Q: What does DFT-PBEsol give for Ti2Ni9Zn (space group P4/mmm, tetragonal)?
A: The a is 3.556 Å and the unit-cell edge length c is 10.56 Å.

Q: What does DFT-r2SCAN give for a carbon dopant on a nitrogen site (site 1 of 4) in Sc6GaN7 (space group I4/mmm, tetragonal) (14.3% C)?
A: The a is 3.191 Å, the unit-cell edge length c is 31.20 Å, the doped-site bond distance d_avg, averaged over the 6 nearest neighbours is 2.246 Å and the relative change in volume per atom is 1.805 %.

Q: What does DFT-r2SCAN give for Ag5Zn2Ga4 (space group C2/m)?
A: The a is 18.49 Å, the lattice constant b is 3.086 Å, the unit-cell edge length c is 6.513 Å, the density ρ is 8.508 g/cc, the ⟨dNN⟩ is 2.684 Å and the angle between the a and c axes of the conventional cell is 94.39 °.

Q: What does DFT-r2SCAN give for Ca3HfPd4 (space group P4/mmm, tetragonal)?
A: The a is 3.409 Å and the unit-cell edge length c is 14.32 Å.

Q: What does DFT-r2SCAN give for V3Cu (space group Cmmm)?
A: The a is 3.083 Å, the lattice constant b is 3.901 Å, the unit-cell edge length c is 8.489 Å, the density ρ is 7.039 g/cc, the ⟨dNN⟩ is 2.486 Å and the shortest interatomic distance is 2.486 Å.

Task: estimate the DFT-r2SCAN result for Pd substituting for Cu (10-fold site) in Ir2Cu3Al5 (space group C2/m) (1 in 12).
Answer: a 11.88 Å, lattice constant b 4.101 Å, unit-cell edge length c 7.039 Å, doped-site bond distance d_avg, averaged over the 10 nearest neighbours 2.608 Å and relative change in volume per atom 0.583 %

Q: What does DFT-r2SCAN give for RuCu3S4 (space group I-42m, tetragonal)?
A: The a is 5.224 Å and the unit-cell edge length c is 10.31 Å.

Task: estimate the DFT-r2SCAN result for TiTa (space group P4/nmm, tetragonal).
Answer: a 3.303 Å, unit-cell edge length c 6.467 Å, density ρ 10.77 g/cc, ⟨dNN⟩ 2.820 Å and shortest interatomic distance 2.812 Å

Q: What does DFT-HSE06 give for a rubidium dopant on a cesium site in CsCeCuS3 (space group Cmcm, orthorhombic) (25% Rb)?
A: The a is 4.041 Å, the lattice constant b is 15.23 Å, the unit-cell edge length c is 10.37 Å, the doped-site bond distance d_avg, averaged over the 13 nearest neighbours is 3.775 Å and the relative change in volume per atom is -1.190 %.

Task: estimate the DFT-HSE06 result for Ba2BiTaO6 (space group R-3).
Answer: a 6.081 Å and unit-cell edge length c 14.70 Å

Q: What does DFT-r2SCAN give for a gallium dopant on a zinc site (site 2 of 3) in Mg3Zn3S4Se2 (space group P3m1, trigonal) (1 in 12)?
A: The a is 3.994 Å, the unit-cell edge length c is 19.48 Å, the doped-site bond distance d_avg, averaged over the 4 nearest neighbours is 2.481 Å and the relative change in volume per atom is 0.889 %.

Q: What does DFT-r2SCAN give for PdGaF6 (space group P-1, triclinic)?
A: The a is 4.926 Å, the lattice constant b is 4.938 Å, the unit-cell edge length c is 5.307 Å, the density ρ is 4.971 g/cc, the ⟨dNN⟩ is 1.898 Å and the shortest interatomic distance is 1.840 Å.

Task: estimate the DFT-PBEsol result for TiNbCAs (space group P-6m2, hexagonal).
Answer: a 3.235 Å, unit-cell edge length c 11.86 Å, density ρ 7.033 g/cc, ⟨dNN⟩ 2.287 Å and shortest interatomic distance 2.158 Å

Task: estimate the r2SCAN+rVV10 result for Tl2ReBr6 (space group C2/m, monoclinic) (remark: not the ground state).
Answer: a 12.49 Å, lattice constant b 7.216 Å, unit-cell edge length c 6.059 Å, density ρ 6.536 g/cc, ⟨dNN⟩ 2.697 Å and angle between the a and c axes of the conventional cell 90.58 °

Q: What does DFT-r2SCAN give for a sodium dopant on a cesium site in CsK2Au3Sb2 (space group R-3m, rhombohedral) (1 in 4)?
A: The a is 6.399 Å, the unit-cell edge length c is 22.01 Å, the doped-site bond distance d_avg, averaged over the 18 nearest neighbours is 4.173 Å and the relative change in volume per atom is -0.131 %.

Task: estimate the DFT-r2SCAN result for Bi substituting for Ge in L12 Ni3Ge (space group Pm-3m) (1 in 8).
Answer: a 3.566 Å, doped-site bond distance d_avg, averaged over the 12 nearest neighbours 2.610 Å and relative change in volume per atom 2.885 %